First-principles data

At the r²SCAN level, calcite-type BGaO3 (remark: without LO-TO splitting) shows a highest phonon wavenumber at q = 0 (without LO–TO splitting) of 1251 cm-1.
At the GGA-PBEsol level, a 2D slab of SeTeW (uniaxial strain of -1% in the sheet plane, transverse to the shortest primitive vector) shows a hole conductivity effective mass (directional harmonic mean) of 0.454 mₑ, a ΔE vs. the undeformed cell of 1.248 meV/atom and an in-plane uniaxial stress (+ tensile, − compressive) of -1.133 N/m.